Calculated properties

TiN [Fm-3m], free-standing 1.6 nm diameter [100] nanowire, 90 atoms per repeat, as Ti45N45
functional: r²SCAN
share of the bulk's bonds lost in the ideal cut (bonds of up to 2.54 Å): 10 %
share of undercoordinated atoms in the ideal cut: 44 %

Al3Sc [Pm-3m], isolated [111] nanowire with a diameter of 2.15 nm, made, 151-atom Al113Sc38 repeat unit
functional: r²SCAN
share of the bulk's bonds lost in the ideal cut (bonds of up to 3.47 Å): 13 %
share of undercoordinated atoms in the ideal cut: 44 %